First-principles data

According to CCSD(T)//ωB97X-D3(BJ), the gas-phase dissociative electron attachment e⁻ + GeH3Ph → GeH3⁻ + Ph (remark: not checked against measurements) has a thermochemical onset at 0 K of 2.17 eV.

According to ωB97M-V//ωB97X-D3(BJ), the gas-phase dissociative ionization e⁻ + BMeEt → BEt + CH3⁺ + 2 e⁻ (remark: not checked against measurements) has a thermochemical onset at 0 K of 12.92 eV.

According to ωB97M-V//ωB97X-D3(BJ), the gas-phase ion-pair formation e⁻ + ScCl2(SMe) → ScCl2⁺ + SMe⁻ + e⁻ (remark: not checked against measurements) has a thermochemical onset at 0 K of 8.98 eV.

At the ωB97M-V//ωB97X-D3(BJ) level, H⁺ fragment ion production via e⁻ + InH2Br → InHBr + H⁺ + 2e⁻ in the gas phase (remark: not checked against measurements) shows a thermochemical onset at 0 K of 16.39 eV.